PBEsol predicts that Si: silicon with 3 O and 1 Si added, structure a5b53e has an energy from the start of -0.54 eV.

PBEsol gives HfO2: polar orthorhombic HfO2 with 1 N, 1 Ti and 1 H added, and 1 Hf and 2 O removed, in charge state +2, structure b661fc an energy from the start of -1.13 eV.